{"formula": "Zr-doped Σ7 (321)[-111] symmetric tilt grain boundary in fcc Cu", "case": "substituted for Cu where the boundary is most open, one solute atom per 0.96 nm² of grain boundary", "xc": "r2SCAN", "remark": "this method missed its lab check", "solute segregation energy, referenced to a substitutional site in bulk Cu (negative values favour segregation) [eV]": -1.26}
{"formula": "Ca solute at the CSL-matched Cu(111)‖Ru(0001) interface", "case": "solute coverage 1 atom per 0.72 nm², 13:12 coincidence cell, 16.1° rotation, Ru strained -2.7% and -2.7%", "xc": "r2SCAN", "remark": "not checked against measurements; an idealized interface, with no sites tried inside the Ru", "solute segregation energy to the lowest-energy site from a substitutional site in bulk Cu (negative if bound) [eV]": -0.54}
{"formula": "Ca solute at the Cu(111)∥bcc-Ta(110) CSL interface", "case": "most open Cu lattice site, one substitutional solute per 0.78 nm² of interface, 14:10 surface-cell coincidence, 10.2° rotation between lattices, Ta strain 3.1% / -2.7%", "xc": "r2SCAN", "remark": "not checked against measurements; an idealized interface, with no sites tried inside the Ta", "solute segregation energy, referenced to a substitutional site in bulk Cu (negative values favour segregation) [eV]": 0.11}
{"formula": "Re segregant at the N-terminated Cu(111)/WC-type TaN(0001) coincidence interface", "case": "area per solute 0.66 nm², supercell with 4:3 surface cells, rotation angle 30°, in-plane strains in TaN of -0.6% and -0.6%", "xc": "RPBE", "remark": "not checked against measurements; an idealized interface, with no sites tried inside the TaN", "solute segregation energy to the lowest-energy site from a substitutional site in bulk Cu (negative if bound) [eV]": -0.91}
{"formula": "Ru at the coherent Cu(111)–2 ML h-BN interface", "case": "area per solute 0.66 nm², supercell with 1:1 surface cells, rotation angle 0°, in-plane strains in BN of 0.7% and 0.7%", "xc": "rev-vdW-DF2", "remark": "not checked against measurements; an idealized interface, with no sites tried inside the BN", "solute segregation energy to the lowest-energy site from a substitutional site in bulk Cu (negative if bound) [eV]": 0.13}
{"formula": "Fe at the Cu(111)/TiN(111) coincidence interface with Ti-terminated TiN", "case": "most stable interstitial site that displaces no host atom, one solute atom per 0.66 nm², matched at 4:3 surface cells, rotated by 30°, TiN strained by -2.4% and -2.4%", "xc": "r2SCAN", "remark": "not checked against measurements; an idealized interface, with no sites tried inside the TiN", "solute segregation energy, referenced to a substitutional site in bulk Cu (negative values favour segregation) [eV]": 0.91}
{"formula": "Cl solute at the CSL-matched Cu(111)‖Mo(110) interface", "case": "solute coverage 1 atom per 1.11 nm², 10:8 coincidence cell, 5.3° rotation, Mo strained 0.3% and -1.7%", "xc": "r2SCAN", "remark": "not checked against measurements; an idealized interface, with no sites tried inside the Mo", "solute segregation energy to the lowest-energy site from a substitutional site in bulk Cu (negative if bound) [eV]": -0.46}
{"formula": "interfacial Ni at coincident Cu(111)/w-AlN(000-1) (N-terminated)", "case": "area per solute 0.72 nm², supercell with 13:9 surface cells, rotation angle 13.9°, in-plane strains in AlN of -2.2% and -2.2%", "xc": "RPBE", "remark": "not checked against measurements; an idealized interface, with no sites tried inside the AlN; the cell's two interfaces act on each other across the thin layer", "solute segregation energy to the lowest-energy site from a substitutional site in bulk Cu (negative if bound) [eV]": -0.04}
{"formula": "W at the CSL interface of Cu(111) with two graphene layers", "case": "one solute atom in 0.66 nm², cells matched 12:13 at the surfaces, in-plane twist 16.1°, graphene strains -1.5% and -1.5%", "xc": "r2SCAN+rVV10", "remark": "not checked against measurements; an idealized interface, with no sites tried inside the graphene", "solute segregation energy to the lowest-energy site from a substitutional site in bulk Cu (negative if bound) [eV]": 0.02}